Calculated properties

Ir3Ni3Ge2Si [P-62m, hexagonal] by MACE-MPA-0 (machine-learned potential) → lowest optical phonon at the zone centre (negative if imaginary) 73.93 cm⁻¹